Simulation summary

With GGA-PBEsol, we obtain for hcp yttrium (P6₃/mmc) an ab-plane ρ × λ of 13.90 10⁻¹⁶ Ω m² and a product of resistivity and electron mean free path along the c direction of 6.159 10⁻¹⁶ Ω m².
Calculations on CdI2-type titanium(IV) telluride with PBE+D3(BJ) yield an ab-plane ρ × λ of 15.77 10⁻¹⁶ Ω m² and a product of resistivity and electron mean free path along the c direction of 46.62 10⁻¹⁶ Ω m².
With GGA-PBEsol, we obtain for D022-TiGa₃ (I4/mmm) an ab-plane ρ × λ of 13.86 10⁻¹⁶ Ω m² and a product of resistivity and electron mean free path along the c direction of 15.19 10⁻¹⁶ Ω m².
Calculations on hcp Li (P63/mmc) with GGA-PBEsol yield an ab-plane ρ × λ of 9.271 10⁻¹⁶ Ω m² and a product of resistivity and electron mean free path along the c direction of 9.748 10⁻¹⁶ Ω m².
With GGA-PBEsol, we obtain for RuIr2Ni (P3m1) an ab-plane ρ × λ of 5.293 10⁻¹⁶ Ω m² and a product of resistivity and electron mean free path along the c direction of 5.503 10⁻¹⁶ Ω m².
With GGA-PBEsol, we obtain for TiAl3-type TaNi₃ an ab-plane ρ × λ of 12.10 10⁻¹⁶ Ω m² and a product of resistivity and electron mean free path along the c direction of 16.28 10⁻¹⁶ Ω m².
With GGA-PBEsol, we obtain for B2 nickel monoaluminide an ab-plane ρ × λ of 7.290 10⁻¹⁶ Ω m² and a product of resistivity and electron mean free path along the c direction of 7.301 10⁻¹⁶ Ω m².
Calculations on tetragonal NbSiC₂ (P-4m2) with GGA-PBE yield an ab-plane ρ × λ of 8.901 10⁻¹⁶ Ω m², a product of resistivity and electron mean free path along the c direction of 13.36 10⁻¹⁶ Ω m², a VRH shear modulus G of 47.03 GPa, a VRH Young's modulus of 130.1 GPa, a C11 of 323.1 GPa and a C12 of 80.96 GPa.
Calculations on trigonal TaMoN (P3m1) with GGA-PBEsol yield an ab-plane ρ × λ of 7.307 10⁻¹⁶ Ω m² and a product of resistivity and electron mean free path along the c direction of 5.909 10⁻¹⁶ Ω m².
With GGA-PBEsol, we obtain for PtCuAl (P3m1) an ab-plane ρ × λ of 8.399 10⁻¹⁶ Ω m² and a product of resistivity and electron mean free path along the c direction of 7.664 10⁻¹⁶ Ω m².
Calculations on TiMoC (P3m1) with GGA-PBE yield an ab-plane ρ × λ of 21.18 10⁻¹⁶ Ω m² and a product of resistivity and electron mean free path along the c direction of 19.08 10⁻¹⁶ Ω m².
Calculations on gamma-molybdenum monocarbide (P-6m2) with RPBE yield an ab-plane ρ × λ of 15.24 10⁻¹⁶ Ω m² and a product of resistivity and electron mean free path along the c direction of 18.43 10⁻¹⁶ Ω m².
Calculations on rhombohedral TiMo₃ (R-3m) with GGA-PBEsol yield an ab-plane ρ × λ of 7.757 10⁻¹⁶ Ω m² and a product of resistivity and electron mean free path along the c direction of 5.101 10⁻¹⁶ Ω m².
With GGA-PBE, we obtain for tetragonal In (indium metal) (I4/mmm) (at 4 GPa) an ab-plane ρ × λ of 6.538 10⁻¹⁶ Ω m² and a product of resistivity and electron mean free path along the c direction of 7.474 10⁻¹⁶ Ω m².
With GGA-PBE, we obtain for trigonal RuNi (P-3m1) an ab-plane ρ × λ of 5.792 10⁻¹⁶ Ω m² and a product of resistivity and electron mean free path along the c direction of 5.067 10⁻¹⁶ Ω m².
Calculations on hcp elemental magnesium (P6₃/mmc) with GGA-PBEsol yield an ab-plane ρ × λ of 9.841 10⁻¹⁶ Ω m² and a product of resistivity and electron mean free path along the c direction of 8.910 10⁻¹⁶ Ω m².
With GGA-PBEsol, we obtain for tetragonal CoRhNiAl₃ (P4mm) an ab-plane ρ × λ of 11.61 10⁻¹⁶ Ω m² and a product of resistivity and electron mean free path along the c direction of 14.09 10⁻¹⁶ Ω m².
Calculations on TiAl3-type NbGa₃ with GGA-PBE yield an ab-plane ρ × λ of 57.66 10⁻¹⁶ Ω m².
With GGA-PBE, we obtain for hexagonal NbTaC₂ (P-6m2) an ab-plane ρ × λ of 11.15 10⁻¹⁶ Ω m² and a product of resistivity and electron mean free path along the c direction of 6.274 10⁻¹⁶ Ω m².
With GGA-PBEsol, we obtain for AgAl (P3m1) an ab-plane ρ × λ of 10.38 10⁻¹⁶ Ω m² and a product of resistivity and electron mean free path along the c direction of 12.73 10⁻¹⁶ Ω m².
With GGA-PBEsol, we obtain for NiCu3 (I4/mmm) an ab-plane ρ × λ of 8.543 10⁻¹⁶ Ω m² and a product of resistivity and electron mean free path along the c direction of 7.342 10⁻¹⁶ Ω m².
With GGA-PBEsol, we obtain for tetragonal Fe₂CoNi (I4/mmm) an ab-plane ρ × λ of 5.614 10⁻¹⁶ Ω m² and a product of resistivity and electron mean free path along the c direction of 9.097 10⁻¹⁶ Ω m².
Calculations on VWCN (P3m1) with GGA-PBEsol yield an ab-plane ρ × λ of 30.90 10⁻¹⁶ Ω m² and a product of resistivity and electron mean free path along the c direction of 34.82 10⁻¹⁶ Ω m².
Calculations on hexagonal TaInSe₂ (P-6m2) with GGA-PBE yield an ab-plane ρ × λ of 19.47 10⁻¹⁶ Ω m² and a product of resistivity and electron mean free path along the c direction of 33.57 10⁻¹⁶ Ω m².
Calculations on γ-TiAl (P4/mmm) (at 6 GPa) with vdW-DF-cx yield an ab-plane ρ × λ of 7.810 10⁻¹⁶ Ω m² and a product of resistivity and electron mean free path along the c direction of 9.953 10⁻¹⁶ Ω m².
With GGA-PBEsol, we obtain for TaSiC2 (R3m) an ab-plane ρ × λ of 16.17 10⁻¹⁶ Ω m² and a product of resistivity and electron mean free path along the c direction of 12.53 10⁻¹⁶ Ω m².
With GGA-PBEsol, we obtain for hexagonal CrAl₂ (P6/mmm) an ab-plane ρ × λ of 9.921 10⁻¹⁶ Ω m² and a product of resistivity and electron mean free path along the c direction of 15.40 10⁻¹⁶ Ω m².
With GGA-PBE, we obtain for AlB2-type niobium diboride (at 2.5 GPa) an ab-plane ρ × λ of 6.092 10⁻¹⁶ Ω m² and a product of resistivity and electron mean free path along the c direction of 5.917 10⁻¹⁶ Ω m².
With GGA-PBE, we obtain for AlB2-type vanadium diboride an ab-plane ρ × λ of 7.785 10⁻¹⁶ Ω m² and a product of resistivity and electron mean free path along the c direction of 6.269 10⁻¹⁶ Ω m².
Calculations on tetragonal ScIrSi₃ (I4mm) with GGA-PBEsol yield an ab-plane ρ × λ of 19.11 10⁻¹⁶ Ω m², a product of resistivity and electron mean free path along the c direction of 19.84 10⁻¹⁶ Ω m², a νH of 0.364, a longitudinal acoustic velocity (polycrystalline average) of 5.412 km/s, a shear sound speed (polycrystalline) of 2.505 km/s and a θD from the mean sound velocity of 332.9 K.
Calculations on D022 titanium trialuminide (I4/mmm) (at 3 GPa) with GGA-PBEsol yield an ab-plane ρ × λ of 13.88 10⁻¹⁶ Ω m² and a product of resistivity and electron mean free path along the c direction of 14.85 10⁻¹⁶ Ω m².
With GGA-PBEsol, we obtain for Ru3Co (P-6m2) (remark: doubtful) an ab-plane ρ × λ of 4.838 10⁻¹⁶ Ω m², a product of resistivity and electron mean free path along the c direction of 6.252 10⁻¹⁶ Ω m² and a near-EF spin polarization of -11.50 %.